DFT results

Nb2Mo3 (C2/m), (100) surface, 19.4 Å film by DFT (LDA) (remark: doubtful: it includes the strain energy of another functional's geometry) => surface energy σ 3.25 J/m²